Y6ScGaN8 in #12 by SevenNet-l3i5 (machine-learned potential) → isotropic shear modulus μ (Hill approximation) 92.40 GPa, aggregate Young's modulus Y (VRH) 233.6 GPa, Hill-averaged Poisson ratio 0.264, longitudinal wave velocity of the polycrystalline aggregate 7.105 km s⁻¹, polycrystalline shear wave velocity 4.021 km s⁻¹, θ_D from the mean sound velocity 555.0 K
Ga3Pb2S2 in #166 by PBEsol → calculated bandgap energy 0.0 eV